According to r2SCAN, Ca$_{3}$Bi$_{4}$ (space group No. 43) has a density ρ of 7.04 g/cc, an energy above the convex hull of competing phases of 19 meV/atom, an E$_{coh}$ of 2.98 eV per atom and a density of states at the Fermi energy of 0.28 per eV per atom.
According to r2SCAN+rVV10, Mg$_{2}$CdSe$_{3}$ (space group No. 9) has a density ρ of 4.11 g/cc, an energy above the convex hull of competing phases of 17 meV/atom and an E$_{coh}$ of 3.39 eV per atom.
When Ba3(AsO4)2 (R-3m) is measured, the density is 5.6 g/cm³ (trigonal). At the r2SCAN level, Ba$_{3}$(AsO$_{4}$)$_{2}$ (space group No. 166) shows a density ρ of 5.57 g/cc, an energy above the convex hull of competing phases of -171 meV/atom and an E$_{coh}$ of 5.18 eV per atom.
According to r2SCAN, CaSi$_{2}$O$_{5}$ (space group No. 55) has a density ρ of 3.84 g/cc, an energy above the convex hull of competing phases of 141 meV/atom and an E$_{coh}$ of 6.24 eV per atom.
According to r2SCAN+rVV10, Zn5TeSe4 (space group I-4) has a density ρ of 5.45 g/cc, an energy above the convex hull of competing phases of 10 meV/atom and an E$_{coh}$ of 2.93 eV per atom.
According to r2SCAN, TlBaVO4 (space group Pnma) has a density ρ of 6.21 g/cc, an energy above the convex hull of competing phases of -6 meV/atom and an E$_{coh}$ of 5.47 eV per atom.
According to r2SCAN, NbMo$_{3}$ (space group No. 71) has a density ρ of 9.78 g/cc, an energy above the convex hull of competing phases of 3 meV/atom, an E$_{coh}$ of 5.90 eV per atom and a density of states at the Fermi energy of 0.48 per eV per atom.
At the r2SCAN level, ZrRh (space group No. 63) shows a density ρ of 8.95 g/cc, an energy above the convex hull of competing phases of 20 meV/atom, an E$_{coh}$ of 6.42 eV per atom and a density of states at the Fermi energy of 0.70 per eV per atom.
According to r2SCAN+rVV10, CaHg$_{3}$ (space group No. 194) has a density ρ of 11.19 g/cc, an energy above the convex hull of competing phases of -29 meV/atom, an E$_{coh}$ of 1.57 eV per atom and a density of states at the Fermi energy of 0.40 per eV per atom.
At the r2SCAN level, ScMg$_{2}$Cu (space group No. 139) shows a density ρ of 3.34 g/cc, an energy above the convex hull of competing phases of 17 meV/atom, an E$_{coh}$ of 2.96 eV per atom and a density of states at the Fermi energy of 0.70 per eV per atom.
According to r2SCAN+U, BaCuInF$_{7}$ (space group No. 14) has a density ρ of 5.25 g/cc and an energy above the convex hull of competing phases of 23 meV/atom.
According to r2SCAN, MgZr$_{4}$N$_{5}$ (space group No. 87) has a density ρ of 6.49 g/cc, an energy above the convex hull of competing phases of 13 meV/atom, an E$_{coh}$ of 6.67 eV per atom and a density of states at the Fermi energy of 0.21 per eV per atom.
At the r2SCAN level, Ca2Cu3Ga6 (space group R-3c) shows a density ρ of 6.06 g/cc, an energy above the convex hull of competing phases of 33 meV/atom, an E$_{coh}$ of 3.35 eV per atom and a density of states at the Fermi energy of 0.31 per eV per atom.
At the r2SCAN+rVV10 level, PrGaTe$_{2}$ (space group No. 26) shows a density ρ of 6.37 g/cc, an energy above the convex hull of competing phases of 59 meV/atom and a density of states at the Fermi energy of 0.15 per eV per atom.
At the r2SCAN level, Cu$_{2}$ZnSiTe$_{2}$Se$_{2}$ (space group No. 5) shows a density ρ of 5.54 g/cc, an energy above the convex hull of competing phases of 37 meV/atom and an E$_{coh}$ of 3.28 eV per atom.
According to r2SCAN, Sc3AlN2 (space group Cmcm) has a density ρ of 3.71 g/cc, an energy above the convex hull of competing phases of 53 meV/atom, an E$_{coh}$ of 5.79 eV per atom and a density of states at the Fermi energy of 0.31 per eV per atom.